Computed values

crystal	system	functional	remark	Rice-Wang change in work of separation per solute atom, solute at its most stable site on either fracture surface (negative if embrittling) [eV]	ΔW_sep (solute at its lowest-energy fracture-surface site) [J m-2]
Mn at the Σ13 (320) symmetric tilt grain boundary about [001] in fcc Cu	1 solute atom per 0.69 nm²	r2SCAN	only its sign was checked against measurements	0.19	0.04
Cl at the bcc Mo Σ9 (114)[1-10] symmetric tilt GB	1 solute atom per 0.84 nm²	r2SCAN	only its sign was checked against measurements	-4.02	-0.76